HSE06 predicts that CrCdInF6 in P312 (on the lattice of MoCdInF6) has a maximum spin magnetic moment on a single atom of 2.606 μB.

HSE06 gives RuTiSr2O6 in I4/m a maximum spin magnetic moment on a single atom of 1.493 μB.